Simulation summary

hexagonal CeIr₃B₂ (space group P6/mmm, #191)
functional: DFT-PBEsol
Kondo-model probability of an empty cerium 4f shell: 45 %
mean hybridisation ⟨Δ_4f⟩ from −3 to 0 eV relative to EF: 209 meV

orthorhombic Ce₂AlSi₃ (space group Imm2, #44)
functional: DFT-PBEsol
Kondo-model probability of an empty cerium 4f shell: 7 %
mean hybridisation ⟨Δ_4f⟩ from −3 to 0 eV relative to EF: 82 meV